Computed values

When the Ca-Zr pair (Ca(Al)–Zr(Al)) in wurtzite AlN (charge +1, spin 1/2, about C1 symmetry, nucleus: N with 4 Al at 1.85 to 1.91 Å, 2.78 Å from the atom with the most spin) is calculated with r2SCAN on HSE06 geometries (remark: in a test radical the isotropic part was over 25% off the all-electron value), the isotropic ¹⁴N hfcc is 4.25 MHz and the dipolar hyperfine coupling T of ¹⁴N (A∥ = A_iso + 2T) is 3.31 MHz.
When Al_Si near the SiO2/Al0.25Ga0.75N polar-face interfaces (3.7 Å into the amorphous SiO2 from interface 1, the metal face, (0001), of Al0.25Ga0.75N against SiO2, at a site bonded to 4 O, Fermi level at the VBM of Al0.25Ga0.75N, against fcc Al and Si) is calculated with HSE (remark: one site in one model; a hybrid's energy for a metal is a doubtful reference; not checked against measurements), the E^f (q = -1) is 3.14 eV.
When V–O bond cleavage in VO(OH)2-OVO(OH)2 (a cluster model of V2O5) by HF together with H3O⁺ in aqueous solution (3 further explicit waters, etchant at 1 mol/L, its parts already together, a path on which the metal first binds the new group) is calculated with PBE0-D3(BJ)/SMD//B3LYP-D4 (remark: this method missed its lab check; includes the metal's uptake of water; the metal may hold too few waters; forms with a further bridge, which can be much lower, were left out), the G(intermediate) − G(separated reactants) at 25 °C (bond intact, new non-aqua ligand on the metal) is -0.4 kJ/mol.
We ran HSE on Ga on Zn's site next to Li on Zn's site in InGaZnO4 in P2/m (Ga and Zn ordered in rows, charge +1, spin 1/2, about C1 symmetry, nucleus: Ga with 5 O at 1.87 to 2.12 Å, 1.92 Å from the atom with the most spin) and found that its spin density integrated over the atom's Voronoi cell is -0.011 electrons, its atomic s spin population ρ_s (PAW sphere) is -0.005 electrons and its PAW-sphere p spin population of the atom is -0.010 electrons.
We ran r2SCAN+rVV10 on a loss peak (mostly the O-H stretch of OH bonded to Hf; the lower in wavenumber of 2 such) in the infrared difference spectrum (after less before, reacting groups only, field normal to the surface, 20 cm-1 line width) of the step Hf-O-H* + TiCl4 → Hf-O-TiCl3* + HCl (earlier: HfCl4 binds at O-H and loses Cl as HCl, then H2O replaces the grafted group's Cl with OH, releasing HCl (three times)) on α-cristobalite SiO2(101) with a single-silanol density of 4.9 nm⁻² (1.6 nm² cell) (remark: not checked against measurements; the product may have lower forms) and found that its IR band strength lost per cell, taken as that of one line with the same peak amplitude is 16 km/mol.
When Os migration by the vacancy mechanism in TiC in Fm-3m (on C's site, paired with a vacancy of C, rich limits set by the pure elements or spontaneous vacancies, ignoring other compounds) is calculated with optB86b-vdW on r2SCAN geometries (remark: the same calculation in r2SCAN missed its lab check; an upper bound; diffusion in real samples may be far faster), the E_a for diffusion, equilibrium c_v, Ti-rich is 1.13 eV and the E_a for diffusion, equilibrium c_v, C-rich is 1.99 eV.
When the reaction B-N + HBr → B-Br + H-N of one molecule with one B-N bond in amorphous SiBCN with 8 at.% H (Si28B24N54C8H10 model) (at one 1.44 Å bond picked as typical, with the attacked B bonded to 2 N and 1 C, and the leaving N to 1 H and 2 B at angles of 104° and 114° to the bond) is calculated with PBE0-D3(BJ) on r2SCAN+rVV10 geometries (remark: the same calculation in r2SCAN+rVV10 missed its lab check on reaction energies; the glass is a bond-switching model; this glass's gap and easiest reactions may be those of defects; the molecule splits at another bond first), the net reaction energy E_rxn (reference: molecule in vacuum and empty glass matrix, negative values favorable) is -0.95 eV.
When the gas-phase ion-pair formation e⁻ + Htriaz → triaz⁺ + H⁻ + e⁻ (parent molecule: 1,3-diisopropyltriazene, triaz: the neutral radical of the 1,3-diisopropyltriazenido ligand) is calculated with CCSD(T)//ωB97X-D3(BJ) (remark: not checked against measurements), the minimum energy thermochemically required for the reaction at 0 K is 9.67 eV.